At the SevenNet-0 (machine-learned potential) level, a CoO₃Ti(0001) slab (R3̄, no. 148) (13.8 Å thick film) shows a surface energy per unit area of 0.61 J/m2.
At the r2SCAN meta-GGA level, the (110) surface of zircon-type YAsO4 (I41/amd) (5.0 Å film) shows a surface energy per unit area of 0.98 J/m2.
At the optB88-vdW level, the (110) surface of Ba2S3 (I41md) (8.3 Å film) (remark: doubtful: it includes the strain energy of another functional's geometry) shows a surface energy per unit area of 0.60 J/m2.
According to rSCAN, a CGe₂Si(112̄0) slab (R3m, no. 160) (3.5 Å thick film) (remark: doubtful: it includes the strain energy of another functional's geometry) has a surface energy per unit area of 0.76 J/m2.
At the GGA-PBEsol level, a tetragonal CsO₄Re(001) slab (I4₁/amd, no. 141) (14.7 Å thick film) shows a surface energy per unit area of 0.12 J/m2.
According to PW91, a GaV₃(010) slab (Cmmm, no. 65) (6.2 Å thick film) has a surface energy per unit area of 1.89 J/m2.
According to GGA-PBEsol, the (10-10) surface of HfN (P63/mmc) (8.1 Å film) has a surface energy per unit area of 2.43 J/m2.
At the GGA-PBE level, the (100) surface of TiSi (Cmmm) (9.0 Å film) (remark: doubtful: it includes the strain energy of another functional's geometry) shows a surface energy per unit area of 1.46 J/m2.